Calculated properties

With LAK, we obtain for CaTiGe2O7 (C2) (remark: doubtful: it includes the strain energy of another functional's geometry) a formation energy of -2.60 eV per atom.
Calculations on CoNiV2Sb4 (P-3m1, trigonal) (+1.5% biaxial (0001) strain at constant perpendicular cell length) with DFT-PBEsol yield a density of states within about 0.2 eV of the Fermi level of 0.810 states/eV per atom, an energy relative to the unstrained cell of 6.290 meV/atom and a mean in-plane stress, positive in tension of 3.642 GPa.
Calculations on orthorhombic antiperovskite Ba3GeO (shear strain of +3.6% between the [001] and [100] directions) with DFT-PBEsol yield an energy relative to the unstrained cell of 2.655 meV/atom and a shear stress of 0.790 GPa.
With MACE-MPA-0 (machine-learned potential), we obtain for PbPd6Bi (Amm2, orthorhombic) a shear modulus (Hill average) of 39.30 GPa, a Young's modulus (Hill average) of 107.1 GPa, a highest zone-centre vibration of the computed cell of 156.8 cm⁻¹, an energy relative to the P4/mmm order of 1.763 meV/atom, a Poisson's ratio (Hill average) of 0.363 and a longitudinal speed of sound in a polycrystal of 3.846 km/s.
Calculations on Co2Cu3Al3 (Pmmm, orthorhombic) with DFT-PBEsol yield a lattice constant a of 2.910 Å, a lattice constant b of 2.945 Å, a lattice constant c of 11.08 Å, a density of 6.810 g/cm³ and a mean distance to the nearest neighbour of 2.456 Å.
Calculations on Zr3TiBi4 (P3m1) with rSCAN yield a formation energy of -0.31 eV per atom.
With DFT-r2SCAN, we obtain for α-WB (I41/amd) (+4.5% uniaxial strain along [100], other dimensions held) a reflectance at 589 nm of 62.40 %, a refractive index at 589 nm of 3.518, an extinction coefficient at 589 nm of 4.125, a refractive index at 193 nm of 2.260 and an extinction coefficient at 193 nm of 2.535.
Calculations on CoCu (Pmma) (at 20 GPa) with DFT-PBEsol yield a density of states within about 0.2 eV of the Fermi level of 0.921 states/eV per atom, a mean Fermi velocity of 2.723 10⁵ m/s, a spin polarisation near the Fermi level of -62.75 %, a shear modulus (Hill average) of 91.87 GPa, a Young's modulus (Hill average) of 249.2 GPa and a largest spin moment on one atom of 1.549 μB.